Simulation summary

Compound; Case; Method; Remark; Point-defect segregation energy from bulk RuAl (negative if exothermic) [eV]
diffusion of the interstitial N along the coincidence interface of RuAl(110) with Ta-terminated WC-type TaN(0001); matched at 6:10 surface cells, rotated by 24.7°, TaN strained by 1.6% and -0.5%; r2SCAN; "this method missed its lab check; an idealized interface"; -1.54